[r²SCAN+rVV10] a 4-atom Cu cluster on bare Si(100), with buckled dimers (p(2×2)), lowest heaped or upright form (remark: an atom lies within the surface): shortest Cu-Cu internuclear distance in the cluster = 2.40 Å, distance to the nearest surface Si atom = 2.28 Å, Σq_Bader over the cluster atoms = -0.02 e, μ_spin(cluster), Hirshfeld = 0.0 μB, adhesion energy of the cluster to the support, without cluster relaxation energy (positive = attractive) = 9.26 eV
[r²SCAN+rVV10] clean (111) surface of copper, C atom (in C3H7Cl2Si; bonded to 3 H and C) of reacted Si(nPr)Cl3 (split into C3H7Cl2Si (on Cu) and Cl (on Cu)), at a coverage of 1.14/nm² (remark: other products may be lower): internuclear distance of the carbon-hydrogen bond = 1.09 Å, C–C bond length = 1.52 Å, height above the topmost non-hydrogen atom of the adsorbate-free surface = 4.1 Å